Computed values

| Crystal | Space group | System | Functional | Remark | Result |
|---|---|---|---|---|---|
| ScPdP(010) slab | Pnma, orthorhombic | 7.6 Å film | HISS | - | calculated minimum direct band gap 0.835 eV |
| Y5Ge3 | P63/mcm, hexagonal | Pd_Ge, 1 in 12 | vdW-DF2 | - | electronic DOS in a window of about ±0.4 eV centered on the Fermi energy 0.715 states/eV per atom |
| Nb3N | Pnma, orthorhombic | - | r²SCAN | - | unit cell dimension a 5.517 Å; unit cell dimension b 8.016 Å; c lattice constant 5.471 Å; D_calc 8.036 g cm⁻³; mean distance to the closest neighbouring atom 2.138 Å; minimum nearest-neighbour distance 2.128 Å |
| ZrTaC2 | P3m1, trigonal | - | LDA | - | electronic DOS in a window of about ±0.4 eV centered on the Fermi energy 0.271 states/eV per atom |
| Ni6InSn | P4/mmm, tetragonal | neutral V_In, 32-atom cell | PBEsol | - | electronic DOS in a window of about ±0.4 eV centered on the Fermi energy 1.158 states/eV per atom; spin polarization near EF -27.26 %; highest spin moment of any atom 0.360 μB |
| Na2LiIrCl6 | R3, rhombohedral | neutral Na_i, 40-atom cell, from the pure elements | r²SCAN+D3(BJ)-ATM | - | defect formation enthalpy ΔHf -1.0 eV |
| GaAl5P6 | P-4m2, tetragonal | Zn_Al (site 3 of 3), 1 in 20 | PBEsol | - | energy of substitution 1.5 eV |
| GaAl2Sb3(010) slab | Cc, monoclinic | 13.0 Å film | r²SCAN+D4 | - | ionization potential (IP) 5.0 eV |
| NaRuBi2O6(001) slab | P21/c, monoclinic | 4.0 Å film | HISS | not the ground state | calculated Eg 2.5 eV |
| Y3N2 | R-3m, rhombohedral | neutral V_Y (3-fold site), 35-atom cell, N-rich | LDA | doubtful: it includes the strain energy of another functional's geometry | defect formation enthalpy ΔHf 0.3 eV |
| Ca2Pd3AuSi4 | P-4m2 | neutral Pd vacancy (site 3 of 3), 40-atom cell | HISS | - | electronic DOS in a window of about ±0.4 eV centered on the Fermi energy 0.362 states/eV per atom |
| MoSSe | Pnnm, orthorhombic | atomically thin sheet, 2 layers | rVV10 | - | ionization potential (IP) 5.4 eV |
| MnIr2Al3(101) slab | P4/mmm, tetragonal | 11.2 Å film | r²SCAN+rVV10 | - | E_vac − EF 4.5 eV |
| copper(II) tantalate(001) slab | P-1, triclinic | 5.9 Å film | MACE-MPA-0 (machine-learned potential) | not the ground state | surface formation energy 1.1 J/m^2 |
| Ca3GeN | Pm-3m, cubic | Si_Ge, 1 in 8 | r²SCAN | - | electronic DOS in a window of about ±0.4 eV centered on the Fermi energy 0.641 states/eV per atom |
| H4NF-III | - | - | PBEsol | - | GH 26.52 GPa; isotropic Young's modulus in the Voigt–Reuss–Hill (VRH) scheme 69.17 GPa; elastic constant C44 24.63 GPa; speed of sound (shear waves, polycrystal) 3.795 km/s; ΘD (elastic) 712.5 K |